DFT results

| Formula | System | Method | Remark | Gallium 2p3/2 core-electron binding energy shift (ΔCEBE) from the same level in the substrate [eV] | Ga 2p3/2 BE shift from the substrate line (initial-state part only) [eV] | Relaxation contribution to the Ga 2p3/2 chemical shift with respect to the substrate peak [eV] |
|---|---|---|---|---|---|---|
| bare GaN(10-10) | surface Ga atom (bonded to 3 N, and to Cl of the adsorbate; level with the adsorbate-free surface's top heavy atom) beside intact adsorbed AlMe2Cl, coverage 1.01 per nm² | r2SCAN ΔSCF on r2SCAN+rVV10 geometries | its lab check passed, but had no case like this; at best metastable, as a reacted form is lower | 0.84 | 0.66 | 0.18 |